Calculated properties

[GGA-PBEsol] HfZr3S6Se2 in P2/m, Lu substituting for Zr (site 3 of 3), 1 in 6 (remark: doubtful: it includes the strain energy of another functional's geometry): ΔE_sub = 0.20 eV
[PET-OMAD-S (machine-learned potential)] cubic Al3Ti, Ag at the Ti position, 1 out of 8: ΔE_sub = 1.77 eV
[GGA-PBEsol] Cu2Sb-type MnAlGe in P4/nmm, Hg substituting for Al, 1 in 8: ΔE_sub = 1.20 eV
[GGA-PBEsol] lanthanum iridium oxide (La3IrO7) in Cmcm, orthorhombic, Ru at the Ir position, 1 out of 4: ΔE_sub = -0.86 eV